crystal; space group; theory; remark; result
Fe3PtB4; Pm, monoclinic; PBEsol; -; formation energy -0.30 eV per atom
CsRbBi2F8; P2/m; PBEsol; doubtful; electron effective mass 1.29 electron masses